PBEsol ΔSCF on r2SCAN+rVV10 geometries predicts that a Zn atom (bonded to 2 C) of intact adsorbed ZnEt2 on fluorinated monoclinic HfO2(-111) surface (18.3 F/nm²) (coverage 0.76 per nm²) (remark: not checked against measurements; the surface is metastable, as it has a lower form; a bond of the surface opens) has a core-level Zn 2p3/2 binding-energy shift (relative to Zn bonded to 2 C in gaseous ZnEt2) of -0.35 eV.

DD-r2SCAN gives the N self-interstitial (N_{i}) in wurtzite aluminum nitride (P63mc, no. 186) (net spin 2 μB at charge +1 and 1 μB at charge 0) (remark: other motions may carry the capture; such barriers missed their lab check, and real ones can be far lower) a Marcus capture barrier (electron capture at charge +1) of 1.22 eV.

rev-vdW-DF2 predicts that the reaction Ir(CH2CHCH2)2* + O* → Ir(CH2CHCH2)(CH2CHCH)* + OH* on Ir(100) has a C-H distance in the transition state (breaking bond) of 1.41 Å, a H-O distance in the transition state (forming bond) of 1.18 Å, a magnitude of the transition state's imaginary frequency (rigid slab) of 1248 cm-1, a net Bader charge on the adsorbate in the transition state of -0.74 e and a zero-point correction to the forward barrier of -0.18 eV.

rev-vdW-DF2 predicts that the reaction MoO2(acac)2* → MoO(acac)2* + O* on Mo(110) precovered with 1.1 acac per nm² (1.75 nm² cell, acac: acetylacetonate) (remark: this method missed its lab check on clean surfaces' barriers; the saddle has no imaginary mode on a rigid slab; the search may have missed a lower arrangement of the layer) has an energy of the transition state relative to the gas-phase reactant of -5.82 eV.

LAK on r2SCAN geometries gives an H atom (neighbours Ga at 1.57 Å (which has 4 O); nearest O at 2.48 and 2.48 Å) at an O vacancy with one H 2.3 Å away (charge 0; as H on metal; the missing O was bonded to 1 In and 2 Ga; the metals nearest to the vacant site are Ga at 1.7 Å, Ga at 2.0 Å, In at 2.2 Å, Zn at 3.1 Å and Ga at 3.2 Å) in amorphous oxide with a metal composition of In:Ga:Zn = 1:4:1 (remark: not checked against measurements; a learned potential made the glass; this form is never the stable one in HSE06) an isotropic ¹H hyperfine coupling of 126 MHz, a principal ¹H hyperfine value (smallest in size) of 123 MHz, a principal ¹H hyperfine value (middle in size) of 124 MHz and a principal ¹H hyperfine value (largest in size) of 131 MHz.

r2SCAN on r2SCAN+rVV10 geometries gives a Xe atom (bonded to Si of the surface) of reacted XeF2 (split into Xe (on Si) and 2 × F (on Si)) on clean β-Si3N4(0001) surface (coverage 0.67 per nm²) (remark: the surface is metastable, as it has a lower form; other products may be lower) a Bader charge of Xe (ground state) of 0.10 e.

RPBE + harmonic transition-state theory on rescaled r2SCAN geometries and vibrations gives N migration by the interstitial mechanism in TaSi2 (P6222) (in the fastest direction, within the (001) plane, under 1 bar of N2, as if the solution stayed dilute and no compound formed) (remark: not checked against measurements; a lower path may have been missed) a log10 of the permeability in atoms/(m s) (100 °C) of -21.5, a log10 of the permeability in atoms/(m s) (400 °C) of -4.1 and a log10 of the permeability in atoms/(m s) (800 °C) of 4.1.

optB88-vdW gives tungsten disulfide (WS2) (P63/mmc, no. 194) (2H polytype, in shear on (0001) along [2-1-10], other stresses relaxed) a true shear stress (at 1.4% shear strain) of 0.19 GPa, a true shear stress (at 3.5% shear strain) of 0.43 GPa, a true shear stress (at 5.2% shear strain) of 0.53 GPa, a true shear stress (at 6.1% shear strain) of 0.56 GPa, a true shear stress (at 6.5% shear strain) of 0.56 GPa and a true shear stress (at 7% shear strain) of 0.56 GPa.

r2SCAN+rVV10 with spin–orbit coupling gives Cr on W's site in free-standing monolayer 2H-WTe2 (remark: such values missed their lab check) a transition level above valence band (0/-1) of 0.71 eV, a transition level below conduction band (0/-1) of 0.14 eV, a transition level relative to the vacuum level (0/-1) of -3.88 eV, a transition level above valence band (-1/-2) of 1.44 eV, a transition level below conduction band (-1/-2) of -0.58 eV and a transition level relative to the vacuum level (-1/-2) of -3.15 eV.

RPBE-D3//r2SCAN+rVV10 predicts that CF2 adsorbed on hydroxylated monoclinic ZrO2(001), with 7.5 bridging OH per nm² (coverage 0.93 per nm², reacted: split into CF (on O and Zr) and F (on Zr), 1 C-F bond opened) (remark: not checked against measurements; other products may be lower) has a reactive adsorption energy from the gas (negative if exothermic) of -2.28 eV.

rev-vdW-DF2 predicts that IrCl adsorbed on Si-terminated IrSi(011) (axes b < a < c) precovered with 2.5 Cl per nm² (1.57 nm² cell) (remark: this method missed its lab check on clean surfaces) has a formation energy (against Ir(s), HCl(g) and H2(g)) of -0.20 eV and a change in adsorption energy from the clean surface (positive if weaker) of 0.01 eV.

DFT (PBEsol) gives silver (Ag) (Fm-3m, no. 225) (in tension along [111], other stresses relaxed) (remark: the same calculation in r2SCAN missed its lab check; in r2SCAN an instability sets in before the peak) an ideal tensile strength (first peak of the true stress) of 14.8 GPa.

r2SCAN-D4/SMD//B3LYP-D4 gives the aqueous cleavage of the Ge-Ge bond of Ge(OH)F2-GeH3 (a cluster model of germanium) by F⁻ (3 further explicit waters, etchant at 1 mol/L, associative path) (remark: this method missed its lab check; the change with temperature is unreliable; B3LYP-D4 and ωB97M-V disagree, so the saddle may be misplaced; ωB97M-V's barriers for Ge and SiGe are far above those from measured etch rates) a log10 of the Eyring rate per bond in s⁻¹ (80 °C, 1 mol/L of etchant) of -7.5.

r2SCAN meta-GGA predicts that a regular Ge-Ge bond plus N near the GeO2-on-Ge(001) interface (1.1 Å into the Ge from interface 1) (remark: one site in one model; shallow levels aren't counted; the defect moves or rebonds away from this site; a nearby site is lower; a lower state of another sort isn't counted; includes a wider rearrangement of the stack) has a stable charge with the Fermi level at the VBM of Ge of 1 e and a stable charge with the Fermi level at the CBM of Ge of -1 e.

HSE06 hybrid DFT predicts that substitutional vanadium on the Si site next to the C self-interstitial in 4H-silicon carbide (4H polytype, charge +2, spin 1/2, on the quasi-cubic site of Si, about Cs symmetry, nucleus: Si with 4 C at 1.86 to 1.92 Å, 3.55 Å from the atom with the most spin, mean of 2 alike) (remark: the isotropic part lacks core polarization) has an isotropic ²⁹Si hyperfine coupling a of -55.3 MHz and an axial ²⁹Si hyperfine coupling b (A∥ = a + 2b) of -6.14 MHz.

r2SCAN on HSE06 geometries predicts that As on Si's site next to S on O's site in alpha-quartz SiO2 (P3221) (charge 0, spin 1/2, about C1 symmetry) has a net spin on all the As atoms of 0.27 electrons, a net spin on all the O atoms of 0.28 electrons, a net spin on all the S atoms of 0.43 electrons and a net spin on all the Si atoms of 0.01 electrons.